First-principles data

compound, space group, theory, remark, result
WMo2, Cmmm, DFT (r2SCAN), -, occupation n_5d per W atom 4.8; occupied W 5d band center relative to the Fermi level -3.09 eV; occupation n_4d per Mo atom 5.2; occupied Mo 4d band center relative to the Fermi level -3.02 eV
Ca4PtAu2, R-3m, DFT (r2SCAN), -, computed energy gap including spin-orbit interaction 0.00 eV
Ba3RuO6, C2/m, hybrid DFT (HSE06), -, electron effective mass along the lightest direction 1.7 mₑ; largest eigenvalue of the electron effective-mass tensor 14 mₑ; electron effective mass mn* (density of states) 5.6 mₑ; conduction-band effective DOS at 300 K 3.3e+20 per cm³; effective mass of a hole (m*h) 6.1 mₑ; hole effective mass along the lightest direction 3.8 mₑ
Y4Ga2Ge5, P2/m, DFT (r2SCAN), -, distance between nearest gallium atoms 2.41 Å; dNN(Ga–Ge) 2.48 Å; distance between nearest germanium atoms 2.54 Å; dNN(Y–Ge) 2.96 Å
Ni4PtZn, Cmmm, DFT (r2SCAN), -, stiffness matrix element C44 115 GPa; stiffness matrix element C55 117 GPa; stiffness matrix element C66 110 GPa
Rb2ScSi4O10F, P21/m, DFT (r2SCAN), -, effective mass of electrons along the crystallographic b axis 0.50 mₑ; me* at 5° from [101] 0.51 mₑ; me* at 4° from [10−1] 0.54 mₑ
C10H20O2, P21, DFT (r2SCAN), -, r2SCAN band gap without spin-orbit coupling 6.11 eV
C10H8Cl2N2S2Si, P-1, r2SCAN+rVV10, -, occupation n_2p per C atom 2.7; C 2p-band center vs. VBM (occupied states) -5.26 eV; occupation n_3p per S atom 4.2; S 3p-band center vs. VBM (occupied states) -2.30 eV; occupation n_3p per Cl atom 5.5; Cl 3p-band center vs. VBM (occupied states) -2.34 eV
Zr2NbIr9, P4/mmm, DFT (r2SCAN), -, "optical dielectric constant (real part, 633 nm) 13; imaginary permittivity ε″ at 633 nm 22"
Ni7Sn, Fm-3m, DFT (r2SCAN), -, tin electric field gradient (Vzz) 0.00 ×10²¹ V/m²
V2CrNi, P4/mmm, DFT (r2SCAN), -, occupation n_3d per V atom 3.9; occupied V 3d band center relative to the Fermi level -2.01 eV; occupation n_3d per Cr atom 5.3; occupied Cr 3d band center relative to the Fermi level -1.94 eV; occupation n_3d per Ni atom 8.7; occupied Ni 3d band center relative to the Fermi level -2.73 eV
Zr4SnC3, P63/mmc, DFT (r2SCAN), "metallic, and in good metals electrons carry most of the heat", B/G ratio 1.43; compressional wave velocity 6.89 km s⁻¹; transverse sound velocity 4.15 km s⁻¹; mean sound velocity vm 4.59 km s⁻¹; Debye temperature 547 K; minimum lattice thermal conductivity 1.4 W m⁻¹ K⁻¹
NdIrSi, P213, DFT (r2SCAN), -, lightness (L*) 77; a* (CIELAB colour) 1; b* 2; CIELAB chroma C* 2
La3MgIn2, P-3m1, DFT (r2SCAN), -, stiffness matrix element C11 87.5 GPa; stiffness matrix element C12 31.3 GPa; stiffness matrix element C13 18.2 GPa; stiffness matrix element C33 97.2 GPa; stiffness matrix element C44 19.1 GPa; stiffness matrix element C14 -13.3 GPa
Hf2CrB6, P6/mmm, DFT (r2SCAN), -, bulk modulus 241 GPa
La2IrCu3Sn4, P-4m2, DFT (r2SCAN), -, lightness (L*) 78; a* (CIELAB colour) -1; b* 8; CIELAB chroma C* 8
LaNi2Al, Pmmn, DFT (r2SCAN), -, interband ε2 at 3 eV 12; interband ε2 at 5 eV 6.5
Li3CeNp2Se6, C2/m, DFT (r2SCAN), -, E above hull 6 meV per atom; cohesive energy (E_coh) 4.53 eV/atom; D_calc 6.14 g/cm^3; spin-orbit-corrected formation energy per atom -1.776 eV/atom
Sc6Rh5Al, Immm, DFT (r2SCAN), -, occupation n_3d per Sc atom 1.8; occupied Sc 3d band center relative to the Fermi level -2.45 eV; occupation n_4d per Rh atom 8.4; occupied Rh 4d band center relative to the Fermi level -2.84 eV; occupation n_3p per Al atom 2.5; occupied Al 3p band center relative to the Fermi level -2.60 eV
EuAuIn4, Cmcm, DFT (r2SCAN), -, (ρλ)_max (worst transport axis) 27.8 ×10⁻¹⁶ Ω m²
Tb2MnGa6, Fm-3m, DFT (r2SCAN), -, interband ε2 at 0.5 eV 32; interband ε2 at 0.75 eV 32; interband ε2 at 1 eV 26; interband ε2 at 1.25 eV 23; interband ε2 at 1.5 eV 24; interband ε2 at 2 eV 26
SnSiSe3, P-31m, r2SCAN+rVV10, -, reflectivity for light of wavelength 450 nm 31 %; reflectivity for light of wavelength 550 nm 34 %; reflectivity for light of wavelength 633 nm 32 %; reflectivity for light of wavelength 650 nm 31 %
BaNi3Au2, P6/mmm, DFT (r2SCAN), -, stiffness matrix element C11 148 GPa; stiffness matrix element C12 71.8 GPa; stiffness matrix element C13 71.7 GPa; stiffness matrix element C33 187 GPa; stiffness matrix element C44 49.5 GPa
Mo3CrB4, Amm2, DFT (r2SCAN), -, N(EF) 0.47 per eV per atom
Zr8NiCu3, P4/mmm, DFT (r2SCAN), -, width of the photon-energy range with hyperbolic dispersion 0.00 eV; mean interband ε″ (800–2500 nm) 47
CoRh4CuGa2, P4/mmm, DFT (r2SCAN), -, lightness (L*) 81; a* (CIELAB colour) 0.00; b* 2; CIELAB chroma C* 2
YTaSi, P4/nmm, DFT (r2SCAN), -, N_4d(EF) of Y in states/(eV·Y atom) 0.41; N_5d(EF) of Ta in states/(eV·Ta atom) 0.43; N_3p(EF) of Si in states/(eV·Si atom) 0.063
Cd5ZnBr12, C2/m, r2SCAN+rVV10, -, E_f -1.03 eV/atom
Sr5ZrTi4O15, R-3m, DFT (r2SCAN), -, ⟨V_Bader⟩(Sr) 15.9 Å^3; ⟨V_Bader⟩(Zr) 9.5 Å^3; ⟨V_Bader⟩(Ti) 6.7 Å^3; ⟨V_Bader⟩(O) 12.9 Å^3
Li2Sr4Cd3P6, Cmcm, DFT (r2SCAN), -, E_f -0.98 eV/atom
CuGa, C2/m, DFT (r2SCAN), -, (ρλ)_max (worst transport axis) 13.6 ×10⁻¹⁶ Ω m²
Ba2Pd5P4, Fmmm, DFT (r2SCAN), -, N(EF) 0.39 per eV per atom